{"compound": "F-decorated Σ3 (112)[1-10] coherent twin boundary of bcc Mo", "system": "solute in interstitial positions, 1.37 per nm² of boundary area", "method": "r2SCAN + Landauer transport", "remark": "this method missed its lab check on pure metals' clean boundaries; may not be converged", "specific resistance added to the clean boundary's [fΩ m²]": 0.138, "specific resistance [fΩ m²]": 0.791, "mean electron reflection probability [%]": 48.7, "Landauer conductance per area [×10¹⁵ S/m²]": 0.6155}